DFT results

DD-PBE0 on HSE06 geometries run on diamond cubic elemental silicon (space group Fd-3m), Ta_Si, charge -1, spin 1, about Td symmetry, nucleus: Si with 4 Si at 2.36 Å, 6.67 Å from the atom with the most spin, mean of 12 alike (remark: the isotropic part lacks core polarization) finished: Si-29 contact hyperfine constant = -1.98 MHz, silicon-29 dipolar hyperfine coupling constant (A∥ − A_iso)/2 = -0.05 MHz